Calculated properties

Compound & Symmetry & Method & Result \\
\hline
MgNi4Pr & F-43m & DFT (r2SCAN) & net moment without 4f moments 0.68 μB per formula unit; magnetisation without 4f moments 0.090 T; spin polarisation at Fermi level percent without 4f moments -51 \\
Al8HoMn4 & I4/mmm & DFT (r2SCAN) & net moment without 4f moments 0.00 μB per formula unit \\